1. Pd2Ag3 in R-3m: r2SCAN+rVV10 volume 15.9 Å³ per atom
2. orthorhombic Sc₃VO₄Br₄ in Fmm2: rVV10 volume 20.0 Å³ per atom